First-principles data

compound  case  functional  dTS(H-H) for the new bond [angstrom]  TS bond length of the new Ge-O bond [angstrom]  TS bond length of the scissile O-H bond [angstrom]  TS bond length of the scissile Ge-H bond [angstrom]  transition-state ν_imag (lower bound) [cm⁻¹]
hydroxylated α-Al2O3(0001), with 15.3 bridging OH per nm²  reaction O-H* + GeH4 → O-GeH3* + H2 (first ligand exchange), 1.37 nm² cell  r2SCAN+rVV10  1.62  1.92  0.99  1.72  237